According to HSE06 on r2SCAN geometries, an In atom (bonded to 5 O; 3.82 Å from the defect) at interstitial H (charge -1; as H on metal; nearest metals Zn at 1.7 Å, Zn at 1.7 Å, Zn at 2.6 Å, Zn at 2.8 Å and Zn at 3.3 Å) in InGaZnO4 in the amorphous phase (remark: such values missed their lab check, which had only other elements; a learned potential made the glass; usually not the lowest form at this charge; includes a lasting rearrangement of the glass) has a C_Q(¹¹⁵In) of -225 MHz.